First-principles data

Task: estimate the GGA-PBEsol result for BaMgO6SrW (F-43m).
Answer: volume 13 Å³/atom

Q: What does the study of a defect (r²SCAN+rVV10, against HSE06's band edges) give for Mg at the Ga position in ordered In0.125Ga0.875Sb (F-43m)?
A: The defect's formation energy in mid-gap, under the growth that favours it is 0.32 eV and the defect's formation energy in mid-gap on its cheapest site, under the growth that favours it is 0.32 eV.

Q: What does HSE give for BiErO3 (Ibca)?
A: The volume is 16 Å³/atom.

Q: What does the single-layer tool (HSE06, on r²SCAN+rVV10's structure) give for BiSSbTe2 (R3m)?
A: The band gap of a free layer in HSE06 is 1.26 eV.